Simulation summary

According to r2SCAN+U, YCrTiO6 (Cc) has a hole mass along an axis tilted 12° from [10−1] of 5.4 m_e, a mh* (∥ b) of 7.6 m_e and a hole mass along an axis tilted 24° from [101] of 11 m_e.

According to HSE, nissonite (Cu2Mg2(PO4)2(OH)2·5H2O) has a computed E_gap of 4.36 eV.

According to r2SCAN+rVV10, AcCs3Pm2Te6 (C2/m) has an effective mass of electrons along the crystallographic b axis of 0.44 m_e, an electron effective mass along a direction 4° from [100] of 0.45 m_e and an electron effective mass at 4° from the normal to the ab plane of 0.64 m_e.

At the r²SCAN level, Ge2La7Ru2 (Imm2) shows a ρλ along the worst axis of 92.8 ×10⁻¹⁶ Ω m².